Q: What does DFT-HSE06 give for Mg5SSeTe3 (space group R3m, #160) (uniaxially strained by +1.6% along [0001])?
A: The computed E_gap is 2.42 eV.